First-principles data

Si3C (space group R-3m), neutral vacancy on the silicon sublattice (next to 4 Si), 32-atom cell by r2SCAN → average outward relaxation of the first-neighbor shell around the defect -0.358 Å, largest displacement of a host atom 0.403 Å
ordered W0.5Mo0.5Se2 (space group P-6m2), neutral molybdenum-on-tungsten antisite, under +3% of biaxial strain in the (0001) plane, 24-atom cell by PBE+D3(BJ) → average outward relaxation of the first-neighbor shell around the defect -0.001 Å, largest displacement of a host atom 0.007 Å
ordered Ge0.5Si0.5O2 (space group I4_1md), neutral vacancy on the germanium sublattice, 48-atom cell by PBEsol → average outward relaxation of the first-neighbor shell around the defect 0.060 Å, largest displacement of a host atom 0.134 Å
HP3-SiS2, neutral sulfur-on-silicon antisite, 24-atom cell by PBE → average outward relaxation of the first-neighbor shell around the defect 0.129 Å, largest displacement of a host atom 0.487 Å
Li3PS2Se2 (space group C2), neutral vacancy on the lithium sublattice (site 1 of 2), 32-atom cell by PBEsol → average outward relaxation of the first-neighbor shell around the defect -0.023 Å, largest displacement of a host atom 0.632 Å
enargite-type Cu3PS4, neutral sulfur-on-copper antisite (site 2 of 2), 32-atom cell by PBE → average outward relaxation of the first-neighbor shell around the defect 0.226 Å, largest displacement of a host atom 0.616 Å
Ti3C2Si (space group P6_3/mmc), neutral vacancy on the titanium sublattice (6-fold site), 48-atom cell by PBEsol → average outward relaxation of the first-neighbor shell around the defect 0.076 Å, largest displacement of a host atom 0.078 Å
B2 TiZn (space group Pm-3m), neutral Ti-on-Zn antisite, 32-atom cell by PBEsol → average outward relaxation of the first-neighbor shell around the defect 0.011 Å, largest displacement of a host atom 0.049 Å
SrAg2 (space group Imma), neutral vacancy on the silver sublattice, 24-atom cell by PBE → average outward relaxation of the first-neighbor shell around the defect 0.002 Å, largest displacement of a host atom 0.120 Å
Be2Zn3Se2Te3 (space group Cm), neutral tellurium-on-selenium antisite (next to 4 Be), 30-atom cell by PBE → average outward relaxation of the first-neighbor shell around the defect 0.132 Å, largest displacement of a host atom 0.160 Å
ordered In0.25Ga0.75Se (space group P3m1), neutral indium-on-gallium antisite (site 1 of 3), 32-atom cell by PBE+D3(BJ) → average outward relaxation of the first-neighbor shell around the defect 0.123 Å, largest displacement of a host atom 0.201 Å
ordered AlP0.5As0.5 (space group P-4m2), neutral vacancy on the arsenic sublattice (site 2 of 2), 24-atom cell by PBEsol → average outward relaxation of the first-neighbor shell around the defect -0.176 Å, largest displacement of a host atom 0.894 Å